When triclinic iron oxide (Fe$_{10}$O$_{11}$) (P$\bar{1}$) is calculated with r2SCAN+U, the volume per atom is 10.4 Å³/atom.

When rhombohedral intermetallic Ti$_{3}$Ta$_{3}$Sn$_{2}$ (R32) is calculated with r²SCAN, the net magnetic moment μ is 0.25 μB per atom.

We ran r²SCAN on hexagonal intermetallic HoPtIn (P$\bar{6}$2m) and found that its spectral position of the reflectivity minimum is 700 nm and its reflectance at the dip is 44 %.

We ran r²SCAN on MgAl3 (Pm-3m) and found that its volume per atom is 17.3 Å³/atom.

We ran r²SCAN on tetragonal yttrium vanadium zinc nitride (Y$_{2}$VZnN) (P4/mmm) and found that its theoretical VBM–CBM gap is 0.00 eV.

When C12H14O10 (P-1) is calculated with r2SCAN+rVV10, the enthalpy of formation is -0.63 eV per atom.

When monoclinic BiICl$_{2}$ (C2/m) is calculated with r2SCAN+rVV10, the hole density-of-states effective mass is 1.8 m_0, the valence-band effective DOS at 300 K is 6.3e+19 per cm³ and the valence-band separation E$_{v1}$ − E$_{v2}$ is 0.02 eV.

When tetragonal CaMg$_{3}$GeN$_{4}$ (I4$_{1}$/a) is calculated with r²SCAN, the E above hull is 0.0 meV atom⁻¹, the cohesive energy is 4.26 eV per atom and the ρ$_{calc}$ is 3.52 g/cm³.